Computed values

| compound | system | functional | remark | result |
|---|---|---|---|---|
| a-HfO2 (6.7 OH/nm²) | reaction O-H* + Hf(NEtMe)4 → O-Hf(NEtMe)3* + HNEtMe (Hf(NEtMe)4 = tetrakis(ethylmethylamido)hafnium) at a full inhibitor layer of bis(dimethylamino)dimethylsilane (bound by SiMe2(NMe2)2 + H* → SiC4H12N* + C2H7N; 1.7 per nm²), 1.19 nm² supercell, gas pressure 10 Pa | transition-state theory on ωB97M-V//r2SCAN+rVV10 | not checked against measurements; a surface atom is drawn up, over an unknown barrier; an unconfirmed saddle; one patch of a glass that a learned potential made; with estimated vibrations | Arrhenius activation energy of the surface reaction starting from the adsorbed state at 250 °C 1.73 eV; log10(k/s⁻¹) from the adsorbed state at 250 °C -5.7; log10 kr (reverse reaction, kr in s⁻¹) at 250 °C 2.1; log10 of the reaction probability at 250 °C -15.9 |
| bare (110) face of molybdenum | reaction Mo-[C3H7Si]* + MoCl5 → Mo-MoCl4* + [C3H7Si]Cl at a full inhibitor layer of trichloro(propyl)silane (bound by Si(nPr)Cl3 → SiC3H7* + 3 Cl*; 2.0 per nm²), 1.54 nm² supercell, gas pressure 10 Pa | transition-state theory on optB88-vdW//r2SCAN+rVV10 | not checked against measurements; a higher saddle may lie on the way; from a constrained structure, not a true saddle; with estimated vibrations | Arrhenius activation energy of the surface reaction starting from the adsorbed state at 400 °C 1.46 eV; log10(k/s⁻¹) from the adsorbed state at 400 °C 2.3; log10(r_fwd / s⁻¹) per site at 400 °C, reverse reaction neglected 1.1 |